Simulation summary

Q: What does DFT (r2SCAN) give for interstitial O in TaSi2 (space group P6222) (most stable site, O next to 2 Si) (remark: rough, from a coarse k-mesh)?
A: The relaxation volume is 7.9 Å3.

Task: estimate the DFT (r2SCAN) result for interstitial O next to a vacancy of Al in Cu2Al3 (space group P-3m1) (vacancy on the 2d Al site) (remark: only metastable, as the same atoms are lower as a pair).
Answer: relaxation volume in a 180-site supercell 1.8 Å3, separation between the defect atom and its nearest Al neighbour 1.85 Å, separation between the O defect and the vacancy center 2.08 Å and Bader charge of the O defect atom -1.76 e

Task: estimate the hybrid DFT (HSE06) result for the Zn_Al–V_Al complex in wurtzite AlN (ground-state structure at each charge state q) (remark: the pair may not be bound; not checked against measurements).
Answer: Ω_rel for q = -2 with EF at the valence-band maximum 8.9 Å3, defect relaxation volume in charge state -2 at EF = E_CBM -5.1 Å3, biaxial strain coefficient of the formation energy ((001) plane, tensile strain positive) in charge state -2, Fermi energy at the valence-band maximum -423 meV/%, strain sensitivity of the defect formation energy under [100] uniaxial tensile stress, signed minimum over orientations (q = -2, Fermi level at VBM) -171 meV/% and upper limit over orientations of the formation energy vs. tensile strain slope, uniaxial stress along [100], charge -2, Fermi energy at the valence band edge -140 meV/%

Task: estimate the hybrid DFT (HSE06) result for the Pd_Si–H_i complex in diamond cubic Si (ground-state structure at each charge state q) (remark: the spin is unsure).
Answer: Ω_rel for q = -1 with EF at the valence-band maximum -0.2 Å3, defect relaxation volume in charge state -1 at EF = E_CBM 2.6 Å3, biaxial strain coefficient of the defect formation energy ((001) plane, tensile positive), lowest value over all orientations, charge state -1, Fermi energy at the valence-band edge -53 meV/%, largest (most positive) strain derivative of the formation energy among defect orientations, (001) biaxial tension, charge state -1, Fermi level at the valence band maximum 42 meV/%, strain sensitivity of the defect formation energy under [110] uniaxial tensile stress, signed minimum over orientations (q = -1, Fermi level at VBM) -68 meV/% and upper limit over orientations of the formation energy vs. tensile strain slope, uniaxial stress along [110], charge -1, Fermi energy at the valence band edge 84 meV/%

Q: What does hybrid DFT (HSE06) give for the La_Al–Zr_Al complex in corundum (Al2O3) (ground-state structure at each charge state q) (remark: not checked against measurements)?
A: The Ω_rel for q = +1 with EF at the valence-band maximum is 28.7 Å3, the defect relaxation volume in charge state +1 at EF = E_CBM is 36.9 Å3, the biaxial strain coefficient of the formation energy ((001) plane, tensile strain positive) in charge state +1, Fermi energy at the valence-band maximum is -824 meV/% and the strain derivative of the defect formation energy under uniaxial tension along [100], charge state +1, Fermi level at the VBM is -289 meV/%.

Q: What does DD-r²SCAN give for B on Ga's site next to Ca on Ga's site in wurtzite GaN (space group P63mc) (in its lowest form at each charge) (remark: not checked against measurements)?
A: The relaxation volume in charge state 0 is 5.2 Å3, the formation energy sensitivity to equibiaxial tensile strain in the (001) plane for the defect with charge 0, ∂E_form/∂ε is -172 meV/%, the strain derivative of the defect formation energy for uniaxial stress along [100] (tensile strain positive), charge state 0, minimum over defect orientations is -104 meV/% and the maximum ∂E_form/∂ε over orientations, uniaxial tension along [100] with lateral relaxation, charge state 0 is 33 meV/%.

Q: What does DD-r²SCAN give for the C_Si–V_Si complex in alpha-quartz SiO2 (ground-state structure at each charge state q) (remark: depends on the cell's size; not checked against measurements)?
A: The relaxation volume in charge state 0 is -32.3 Å3, the formation energy sensitivity to equibiaxial tensile strain in the (001) plane for the defect with charge 0, ∂E_form/∂ε is -2 meV/%, the strain derivative of the defect formation energy for uniaxial stress along [100] (tensile strain positive), charge state 0, minimum over defect orientations is -80 meV/% and the maximum ∂E_form/∂ε over orientations, uniaxial tension along [100] with lateral relaxation, charge state 0 is 133 meV/%.

Task: estimate the hybrid DFT (HSE06) result for Ir on Ga's site in zinc-blende GaP (space group F-43m) (in its lowest form at each charge) (remark: the spin is unsure; not checked against measurements).
Answer: Ω_rel for q = -1 with EF at the valence-band maximum -3.2 Å3, defect relaxation volume in charge state -1 at EF = E_CBM 0.0 Å3, biaxial strain coefficient of the formation energy ((001) plane, tensile strain positive) in charge state -1, Fermi energy at the valence-band maximum 20 meV/% and strain derivative of the defect formation energy under uniaxial tension along [110], charge state -1, Fermi level at the VBM 10 meV/%

Q: What does HSEsol give for the Lu_Hf–Ta_Hf complex in monoclinic HfO2 (ground-state structure at each charge state q) (remark: not checked against measurements)?
A: The Ω_rel for q = -1 with EF at the valence-band maximum is 4.9 Å3 and the defect relaxation volume in charge state -1 at EF = E_CBM is 3.0 Å3.

Task: estimate the HSEsol result for the Ca_Ga–F_O complex in beta-Ga2O3 (space group C2/m) (ground-state structure at each charge state q) (remark: not checked against measurements).
Answer: Ω_rel for q = +1 with EF at the valence-band maximum 10.6 Å3 and defect relaxation volume in charge state +1 at EF = E_CBM 17.7 Å3

Q: What does DD-r²SCAN give for the Ca_Y–Hf_Y complex in C-type Y2O3 (ground-state structure at each charge state q) (remark: not checked against measurements)?
A: The Ω_rel for q = -1 with EF at the valence-band maximum is -2.8 Å3 and the defect relaxation volume in charge state -1 at EF = E_CBM is -7.5 Å3.

Q: What does DFT-PBEsol give for interstitial He in HfSiO4 (space group I41/amd) (in the lowest form on its migration path) (remark: not checked against measurements)?
A: The relaxation volume in charge state 0 is 2.2 Å3.

Q: What does hybrid DFT (HSE06) give for the Si_Ga–V_Ga complex in zinc-blende GaAs (space group F-43m) (ground-state structure at each charge state q)?
A: The Ω_rel for q = -2 with EF at the valence-band maximum is -19.2 Å3, the defect relaxation volume in charge state -2 at EF = E_CBM is -56.7 Å3, the biaxial strain coefficient of the defect formation energy ((001) plane, tensile positive), lowest value over all orientations, charge state -2, Fermi energy at the valence-band edge is 87 meV/%, the largest (most positive) strain derivative of the formation energy among defect orientations, (001) biaxial tension, charge state -2, Fermi level at the valence band maximum is 105 meV/%, the strain sensitivity of the defect formation energy under [110] uniaxial tensile stress, signed minimum over orientations (q = -2, Fermi level at VBM) is 36 meV/% and the upper limit over orientations of the formation energy vs. tensile strain slope, uniaxial stress along [110], charge -2, Fermi energy at the valence band edge is 53 meV/%.

Q: What does DFT (r2SCAN) give for interstitial P in IrSi (space group Pnma) (another low site, P takes a site of Si and pushes that atom out, P next to 6 Ir and 2 Si, host Si displaced off the lattice sites, 0.14 Å from the nearest ideal Si site) (remark: rough, from a coarse k-mesh)?
A: The relaxation volume is 14.7 Å3.

Q: What does HSEsol give for P on Se's site in zinc-blende ZnSe (space group F-43m) (in its lowest form at each charge) (remark: not checked against measurements)?
A: The Ω_rel for q = -1 with EF at the valence-band maximum is -5.0 Å3, the defect relaxation volume in charge state -1 at EF = E_CBM is -15.7 Å3, the biaxial strain coefficient of the formation energy ((001) plane, tensile strain positive) in charge state -1, Fermi energy at the valence-band maximum is 17 meV/% and the strain derivative of the defect formation energy under uniaxial tension along [110], charge state -1, Fermi level at the VBM is 9 meV/%.

Q: What does DFT (r2SCAN) give for the V_Zr–P complex in ZrSi2 (space group Cmcm) (2 Si and 5 Zr around P, after a single Si atom has migrated from its regular site to one normally occupied by Zr) (remark: rough, from a coarse k-mesh)?
A: The relaxation volume is -0.7 Å3.

Q: What does HSEsol give for the F_O–Ga_Sn complex in rutile SnO2 (space group P42/mnm) (ground-state structure at each charge state q) (remark: not checked against measurements)?
A: The relaxation volume in charge state 0 is -3.9 Å3, the formation energy sensitivity to equibiaxial tensile strain in the (001) plane for the defect with charge 0, ∂E_form/∂ε is 52 meV/% and the strain derivative of the defect formation energy under uniaxial tension along [100], charge state 0 is 10 meV/%.

Task: estimate the DFT-PBEsol result for In on Be's site next to a vacancy of Be in wurtzite BeO (space group P63mc) (in the lowest form on its migration path) (remark: a rival form or path lies close; not checked against measurements).
Answer: Ω_rel for q = -1 with EF at the valence-band maximum 15.4 Å3 and defect relaxation volume in charge state -1 at EF = E_CBM 7.7 Å3

Q: What does hybrid DFT (HSE06) give for the F_O–Ti_Hf complex in ordered Hf0.5Zr0.5O2 (space group Pc) (ordered alloy, lowest-energy configuration for each charge state) (remark: not checked against measurements)?
A: The Ω_rel for q = +1 with EF at the valence-band maximum is -3.5 Å3, the defect relaxation volume in charge state +1 at EF = E_CBM is -1.8 Å3, the biaxial strain coefficient of the formation energy ((001) plane, tensile strain positive) in charge state +1, Fermi energy at the valence-band maximum is 60 meV/% and the strain derivative of the defect formation energy under uniaxial tension along [100], charge state +1, Fermi level at the VBM is -20 meV/%.